O2 on an otherwise clean Pd(111) surface, adsorbed as the whole molecule, 0.95 per square nanometre | r2SCAN+rVV10 | shortest bond from adsorbate O to surface Pd 1.99 Å | largest change in O-O bond length on adsorption 0.153 Å